the gas-phase dissociation Al(NMe2) → Al + NMe2
functional: r2SCAN-D4//ωB97X-D3(BJ)
remark: not checked against measurements
energy required to break the bond at T = 0 K: 3.53 eV

the gas-phase dissociation ZrCp(OH) → ZrCp + OH
functional: r2SCAN-D4//ωB97X-D3(BJ)
remark: not checked against measurements; a ground state's spin is unsure
energy required to break the bond at T = 0 K: 5.51 eV